First-principles data

Compound & Space group & Functional & Average Bader volume of Tl [Å3] & Average Bader volume of Lu [Å3] & Average Bader volume of Te [Å3] \\
\hline
TlLuTe$_2$ & R$\bar{3}$m & r2SCAN+rVV10 & 31.7 & 16.0 & 42.1 \\